DFT results

zinc-blende BP in F-43m, Ge on P's site, charge -1, no free-carrier scattering, 1e20 defects/cm³, 300 K, relaxation-time approximation; PBEsol (partly with r2SCAN force constants) + T-matrix and Boltzmann transport (remark: the same calculation in r2SCAN missed its lab check on dopants that give free carriers); frequency below which phonons contribute 50% of κL: 3.3 THz; cutoff phonon mean free path for 50% accumulation of κ_lat: 770 nm